* monoclinic Fe4 Mn1 Ni3 Pt2 (space group Pm): DFT-PBE formation energy -0.11 eV/atom
* tetragonal C1 Ge1 Si2 (space group P-4m2): PET-OMAD-S (machine-learned potential) formation energy 0.21 eV/atom
* hexagonal Al3 C5 Hf3 (space group P63/mmc): SevenNet-l3i5 (machine-learned potential) formation energy -0.65 eV/atom
* hexagonal Ga1 O2 Se2 V1 (space group P-6m2): DFT (LDA) (remark: doubtful: it includes the strain energy of another functional's geometry) formation energy -1.10 eV/atom
* CrTaC2 (space group P4/mmm): DFT-PBEsol formation energy -0.20 eV/atom
* tetragonal Ni1 P2 Zr1 (space group P4/nmm): DFT-PBEsol (remark: doubtful: it includes the strain energy of another functional's geometry) formation energy -1.06 eV/atom
* 6H-ZnS (space group P63mc), initial space group P63mc, form 2: DFT-PBEsol formation energy -0.90 eV/atom [observed: ZnS (F-43m): formation enthalpy = -205.98 kJ/mol (298 K, more stable of two crystalline forms)]
* orthorhombic Ba4 Ca1 O15 Zr5 (space group Cmmm): MACE-MPA-0 (machine-learned potential) formation energy -3.35 eV/atom
* WMoS2Te2 (space group Pm): PBE+D3(BJ) formation energy -0.50 eV/atom
* monoclinic Pd1 Pt1 Se4 (space group P21/c): rev-vdW-DF2 formation energy -0.24 eV/atom
* CdTaSbO6 (space group F-43m): DFT-PBEsol formation energy -1.77 eV/atom
* WMoSe2Te2 (space group P-6m2): r2SCAN+D3(BJ) formation energy -0.39 eV/atom
* cubic perovskite SrFeO3 (space group Pm-3m): DFT-PBEsol formation energy -2.11 eV/atom
* orthorhombic In2 O1 Te1 (space group Ima2): DFT-r2SCAN formation energy -0.67 eV/atom
* cubic C4 Mo3 Ta1 (space group Pm-3m): DFT-r2SCAN formation energy -0.10 eV/atom
* Li2AgF3 (space group P-3m1): SCAN (remark: doubtful: it includes the strain energy of another functional's geometry) formation energy -2.50 eV/atom
* CSi2 (space group P3m1): DFT (LDA) formation energy 0.45 eV/atom
* orthorhombic O8 Ta1 V1 W2 (space group Cmm2): LAK (remark: doubtful: it includes the strain energy of another functional's geometry) formation energy -2.48 eV/atom
* monoclinic Mo1 Si6 Ta1 Ti1 (space group P2): DFT-PBEsol formation energy -0.61 eV/atom
* Mn3GeC (space group Pm-3m): DFT-PBEsol (remark: doubtful: it includes the strain energy of another functional's geometry) formation energy -0.14 eV/atom
* rhombohedral As1 Ga7 P6 (space group R3m): DFT (LDA) formation energy -0.40 eV/atom
* CsRbSnF6 (space group P3m1): PET-MAD-S 1.6 (machine-learned potential) formation energy -3.02 eV/atom
* hexagonal Al2 Ga1 N3 (space group P63mc): DFT (LDA) formation energy -1.43 eV/atom
* LaScB2Se6 (space group R-3): SCAN (remark: doubtful: it includes the strain energy of another functional's geometry) formation energy -1.02 eV/atom
* orthorhombic Si4 Ti3 W1 (space group Pmmm): r2SCAN+rVV10 formation energy -0.38 eV/atom
* tetragonal Hf1 O4 Sn1 (space group P-4m2): DFT-r2SCAN (remark: doubtful: it includes the strain energy of another functional's geometry) formation energy -2.82 eV/atom
* GaInAsSb (space group Pmm2): PET-OMat-S (machine-learned potential) formation energy -0.17 eV/atom
* B3Al4NAs6 (space group R3m): DFT-r2SCAN formation energy -0.22 eV/atom
* ScAlAs2 (space group I41/amd): DFT-r2SCAN (remark: doubtful: it includes the strain energy of another functional's geometry) formation energy -0.85 eV/atom
* orthorhombic Al4 Ta1 Ti1 (space group Amm2): PW91 formation energy -0.30 eV/atom
* orthorhombic Ge2 O8 Si1 Sn1 (space group Pmmm): DFT-PBEsol formation energy -1.91 eV/atom
* tetragonal Ba1 Cu2 I1 P1 (space group I4mm): DFT-PBE formation energy -0.67 eV/atom